DFT results

crystal  symmetry  case  method  remark  surface energy γ [J/m^2]  experiment
L11 NiCu(11$\bar{2}$0) surface  R$\bar{3}$m  5.0 Å film  DFT (PBE)  -  1.98  -
orthorhombic NaCoF$_{4}$(010) surface  Cmmm  10.7 Å film  DFT (PBEsol)  doubtful  0.17  -
tetragonal SnSiO$_{4}$(110) surface  I4$_{1}$/amd  9.3 Å film  DFT (PBE)  -  0.94  -
monoclinic Pd$_{2}$GeSi(010) surface  P2$_{1}$/m  3.5 Å film  r2SCAN meta-GGA  doubtful: it includes the strain energy of another functional's geometry  1.13  -
tetragonal InAlN$_{2}$(110) surface  I$\bar{4}$2d  9.9 Å film  BLYP  doubtful: it includes the strain energy of another functional's geometry  1.59  -
PdNiGe2  P21/m  (010) surface, 7.0 Å film  BLYP  doubtful: it includes the strain energy of another functional's geometry  0.73  -
rock-salt LiCl  Fm-3m  (110) surface, 16.1 Å film  SevenNet-l3i5 (machine-learned potential)  -  0.30  -
hcp Cd(0001) surface  -  15.9 Å film  PET-OMat-S (machine-learned potential)  -  0.27  Cd (phase not stated): mean surface energy = 0.675 J/m² (563 to 573 K)
wurtzite MgTe  P63mc  (10-10) surface, 7.9 Å film  DFT (PBE)  doubtful: it includes the strain energy of another functional's geometry  0.31  -
orthorhombic BiSbTe$_{3}$(100) surface  Immm  4.6 Å film  MACE-MPA-0 (machine-learned potential)  -  0.17  -
trigonal GaInSb$_{2}$(11$\bar{2}$0) surface  P3m1  4.4 Å film  SevenNet-0 (machine-learned potential)  -  0.26  -
orthorhombic In$_{3}$Ga$_{2}$P$_{3}$As$_{2}$(010) surface  Imm2  4.1 Å film  DFT (PBEsol)  -  0.55  -
trigonal MgZn$_{2}$O$_{3}$(11$\bar{2}$0) surface  P3m1  4.9 Å film  PBE+D3(BJ)  doubtful: it includes the strain energy of another functional's geometry  1.34  -
orthorhombic ZrTiSi$_{2}$(010) surface  Pmc2$_{1}$  5.1 Å film  r2SCAN meta-GGA  -  2.38  -
orthorhombic ZrTiO$_{4}$(100) surface  Pmma  7.8 Å film  rigid-ion Morse (force field)  -  1.69  -
ScTlS2  P63/mmc  (11-20) surface, 7.5 Å film  DFT (PBEsol)  -  0.61  -